First-principles data

r2SCAN+rVV10 gives a surface O atom (bonded to Hf, and to N of the adsorbate; 0.8 Å above the adsorbate-free surface's top heavy atom) beside reacted NF3 (split into FN (on O) and 2 × F (on Hf)) on hydroxylated monoclinic HfO2(-111) surface (2.3 terminal OH/nm², 2.3 bridging OH/nm²) (coverage 0.76 per nm²) (remark: other products may be lower) an internuclear distance of the oxygen-hafnium bond of 2.56 Å and a length of the O-N bond to the adsorbed species of 1.15 Å.
r2SCAN+rVV10 predicts that an O atom (in Cl2HfO; bonded to Hf; accepting an H bond from O) of the adsorbed product of the step O-HfCl3* + O → O-HfOCl2* + Cl (earlier: HfCl4 binds at O-H and loses Cl as HCl) on α-cristobalite SiO2(101) with 4.9 single silanols per nm² (coverage 0.61 per nm²) (remark: the product may have lower forms) has an internuclear distance of the oxygen-hafnium bond of 1.97 Å, a H···acceptor distance of the hydrogen bond accepted from O of 1.72 Å and a Δz above the uppermost heavy atom of the adsorbate-free surface of 1.3 Å.